Simulation summary

crystal; symmetry; system; theory; E_surf [J/m^2]
Co2Pd; Immm; (100) surface, 5.2 Å film; MEAM (force field); 2.2